barium plutonate (Pnma, #62), (010) facet, BaO termination above O, from the bulk band edges; r2SCAN; conduction band minimum below the vacuum level 1.28 eV
MgSeO3·2H2O (P21/c, #14), (001) facet, O termination above OH, from the bulk band edges; r2SCAN; conduction band minimum below the vacuum level 2.11 eV
ordered Sn0.25Ge0.5Si0.25 (I-42d, #122), (110) facet, Ge termination above SnSi, from the bulk band edges; r2SCAN; conduction band minimum below the vacuum level 4.03 eV
BiMg2VO6 (Pnma, #62), (100) facet, O termination above O and V, from the bulk band edges; HSE06; conduction band minimum below the vacuum level 4.44 eV
glaserite-type K3YV2O8, (0001) facet, half a plane of K termination above O, from the bulk band edges; HSE06; conduction band minimum below the vacuum level 2.14 eV
BaTeSe3 (Pnma, #62), (001) facet, Se termination above Ba, from the bulk band edges; r²SCAN+rVV10; conduction band minimum below the vacuum level 3.36 eV
LN-type zinc tin trioxide, (0001) facet, half a plane of Sn termination above Zn, from the bulk band edges; r2SCAN; conduction band minimum below the vacuum level 4.57 eV
C8H6Br2CdN4 (Cmcm, #63), (011) facet, 2 H termination above 4 H, from the bulk band edges; HSE06; conduction band minimum below the vacuum level 4.13 eV